Computed values

Ni4Si4Ta3 in No. 71; r2SCAN meta-GGA; plasma frequency: 3.26 eV; rms Fermi velocity: 2.73 ×10⁵ m/s; resistivity times mean free path: 13.6 ×10⁻¹⁶ Ω m²; lowest plasma frequency: 2.73 eV; highest plasma frequency: 3.81 eV; resistivity times mean free path along best axis: 9.67 ×10⁻¹⁶ Ω m²
Ni3RhCu in P21/m; r2SCAN meta-GGA; plasma frequency: 4.24 eV; rms Fermi velocity: 2.90 ×10⁵ m/s; resistivity times mean free path: 10.9 ×10⁻¹⁶ Ω m²; lowest plasma frequency: 4.08 eV; highest plasma frequency: 4.40 eV; resistivity times mean free path along best axis: 9.68 ×10⁻¹⁶ Ω m²
1T-TiTe2 in P-3m1; r2SCAN+rVV10; plasma frequency: 2.73 eV; rms Fermi velocity: 4.26 ×10⁵ m/s; resistivity times mean free path: 30.6 ×10⁻¹⁶ Ω m²; lowest plasma frequency: 1.87 eV; highest plasma frequency: 3.07 eV; resistivity times mean free path along best axis: 24.4 ×10⁻¹⁶ Ω m²
GaMn4Mo in No. 216; r2SCAN meta-GGA; plasma frequency: 2.67 eV; rms Fermi velocity: 1.94 ×10⁵ m/s; resistivity times mean free path: 14.4 ×10⁻¹⁶ Ω m²
LaNi2Ge in Pmma; r2SCAN meta-GGA; plasma frequency: 3.73 eV; rms Fermi velocity: 3.46 ×10⁵ m/s; resistivity times mean free path: 12.9 ×10⁻¹⁶ Ω m²; lowest plasma frequency: 3.11 eV; highest plasma frequency: 4.18 eV; resistivity times mean free path along best axis: 10.4 ×10⁻¹⁶ Ω m²
GaPd6Sn in No. 123; r2SCAN meta-GGA; plasma frequency: 4.13 eV; rms Fermi velocity: 3.74 ×10⁵ m/s; resistivity times mean free path: 12.3 ×10⁻¹⁶ Ω m²; lowest plasma frequency: 4.07 eV; highest plasma frequency: 4.24 eV; resistivity times mean free path along best axis: 11.4 ×10⁻¹⁶ Ω m²
Ge4La2Rh3Zn in No. 115; r2SCAN meta-GGA; plasma frequency: 3.93 eV; rms Fermi velocity: 4.53 ×10⁵ m/s; resistivity times mean free path: 15.4 ×10⁻¹⁶ Ω m²; lowest plasma frequency: 2.26 eV; highest plasma frequency: 4.55 eV; resistivity times mean free path along best axis: 12.1 ×10⁻¹⁶ Ω m²
IrAu2Zn3 in Cmmm; r2SCAN meta-GGA; plasma frequency: 5.87 eV; rms Fermi velocity: 9.19 ×10⁵ m/s; resistivity times mean free path: 13.9 ×10⁻¹⁶ Ω m²; lowest plasma frequency: 5.33 eV; highest plasma frequency: 6.73 eV; resistivity times mean free path along best axis: 11.0 ×10⁻¹⁶ Ω m²
IrPdSb4 in No. 14; r2SCAN meta-GGA; plasma frequency: 3.01 eV; rms Fermi velocity: 3.93 ×10⁵ m/s; resistivity times mean free path: 23.9 ×10⁻¹⁶ Ω m²; lowest plasma frequency: 2.71 eV; highest plasma frequency: 3.31 eV; resistivity times mean free path along best axis: 21.6 ×10⁻¹⁶ Ω m²
CaSe5Y4 in No. 166; r2SCAN meta-GGA; plasma frequency: 3.73 eV; rms Fermi velocity: 5.82 ×10⁵ m/s; resistivity times mean free path: 23.0 ×10⁻¹⁶ Ω m²; lowest plasma frequency: 1.79 eV; highest plasma frequency: 4.39 eV; resistivity times mean free path along best axis: 17.0 ×10⁻¹⁶ Ω m²
IrPt3Si4 in No. 6; r2SCAN meta-GGA; plasma frequency: 3.91 eV; rms Fermi velocity: 6.30 ×10⁵ m/s; resistivity times mean free path: 21.9 ×10⁻¹⁶ Ω m²; lowest plasma frequency: 3.20 eV; highest plasma frequency: 4.70 eV; resistivity times mean free path along best axis: 16.6 ×10⁻¹⁶ Ω m²
AsGe2Ru3Sc3 in No. 189; r2SCAN meta-GGA; plasma frequency: 4.02 eV; rms Fermi velocity: 5.00 ×10⁵ m/s; resistivity times mean free path: 15.4 ×10⁻¹⁶ Ω m²; lowest plasma frequency: 1.14 eV; highest plasma frequency: 6.77 eV; resistivity times mean free path along best axis: 5.41 ×10⁻¹⁶ Ω m²
C4IrSc3 in No. 12; r2SCAN meta-GGA; plasma frequency: 2.09 eV; rms Fermi velocity: 3.31 ×10⁵ m/s; resistivity times mean free path: 42.7 ×10⁻¹⁶ Ω m²; lowest plasma frequency: 1.28 eV; highest plasma frequency: 2.80 eV; resistivity times mean free path along best axis: 26.6 ×10⁻¹⁶ Ω m²
Ca2RuZn6 in No. 164; r2SCAN meta-GGA; plasma frequency: 3.67 eV; rms Fermi velocity: 4.88 ×10⁵ m/s; resistivity times mean free path: 19.0 ×10⁻¹⁶ Ω m²; lowest plasma frequency: 3.64 eV; highest plasma frequency: 3.72 eV; resistivity times mean free path along best axis: 18.1 ×10⁻¹⁶ Ω m²
BSiW4 in No. 124; r2SCAN meta-GGA; plasma frequency: 5.20 eV; rms Fermi velocity: 5.31 ×10⁵ m/s; resistivity times mean free path: 10.3 ×10⁻¹⁶ Ω m²; lowest plasma frequency: 4.24 eV; highest plasma frequency: 6.71 eV; resistivity times mean free path along best axis: 6.17 ×10⁻¹⁶ Ω m²
Mg5AgGa6 in Immm; r2SCAN meta-GGA; plasma frequency: 8.42 eV; rms Fermi velocity: 12.5 ×10⁵ m/s; resistivity times mean free path: 9.09 ×10⁻¹⁶ Ω m²; lowest plasma frequency: 8.13 eV; highest plasma frequency: 8.68 eV; resistivity times mean free path along best axis: 8.70 ×10⁻¹⁶ Ω m²
O12PaRb2U3 in No. 166; r2SCAN meta-GGA; plasma frequency: 0.25 eV; rms Fermi velocity: 0.29 ×10⁵ m/s; resistivity times mean free path: 243 ×10⁻¹⁶ Ω m²; lowest plasma frequency: 0.02 eV; highest plasma frequency: 0.31 eV; resistivity times mean free path along best axis: 162 ×10⁻¹⁶ Ω m²
MgNi11 in No. 12; r2SCAN meta-GGA; plasma frequency: 5.49 eV; rms Fermi velocity: 3.65 ×10⁵ m/s; resistivity times mean free path: 7.56 ×10⁻¹⁶ Ω m²; lowest plasma frequency: 5.19 eV; highest plasma frequency: 5.70 eV; resistivity times mean free path along best axis: 6.85 ×10⁻¹⁶ Ω m²
Al6BaZn2 in No. 123; r2SCAN meta-GGA; plasma frequency: 6.97 eV; rms Fermi velocity: 10.8 ×10⁵ m/s; resistivity times mean free path: 12.0 ×10⁻¹⁶ Ω m²; lowest plasma frequency: 3.74 eV; highest plasma frequency: 8.12 eV; resistivity times mean free path along best axis: 9.27 ×10⁻¹⁶ Ω m²
AgCu7 in No. 225; r2SCAN meta-GGA; plasma frequency: 8.80 eV; rms Fermi velocity: 11.2 ×10⁵ m/s; resistivity times mean free path: 7.57 ×10⁻¹⁶ Ω m²
RuTaV in No. 129; r2SCAN meta-GGA; plasma frequency: 4.23 eV; rms Fermi velocity: 4.28 ×10⁵ m/s; resistivity times mean free path: 13.5 ×10⁻¹⁶ Ω m²; lowest plasma frequency: 3.11 eV; highest plasma frequency: 4.69 eV; resistivity times mean free path along best axis: 11.1 ×10⁻¹⁶ Ω m²
RhSn2Sr3 in No. 62; r2SCAN meta-GGA; plasma frequency: 1.65 eV; rms Fermi velocity: 2.67 ×10⁵ m/s; resistivity times mean free path: 56.3 ×10⁻¹⁶ Ω m²; lowest plasma frequency: 0.69 eV; highest plasma frequency: 2.66 eV; resistivity times mean free path along best axis: 23.6 ×10⁻¹⁶ Ω m²
La2PdAg in Amm2; r2SCAN meta-GGA; plasma frequency: 3.99 eV; rms Fermi velocity: 4.13 ×10⁵ m/s; resistivity times mean free path: 13.5 ×10⁻¹⁶ Ω m²; lowest plasma frequency: 3.67 eV; highest plasma frequency: 4.34 eV; resistivity times mean free path along best axis: 11.2 ×10⁻¹⁶ Ω m²
F12K2NiRh3 in No. 166; r2SCAN+U; plasma frequency: 0.73 eV; rms Fermi velocity: 1.04 ×10⁵ m/s; resistivity times mean free path: 116 ×10⁻¹⁶ Ω m²; lowest plasma frequency: 0.01 eV; highest plasma frequency: 0.89 eV; resistivity times mean free path along best axis: 77.3 ×10⁻¹⁶ Ω m²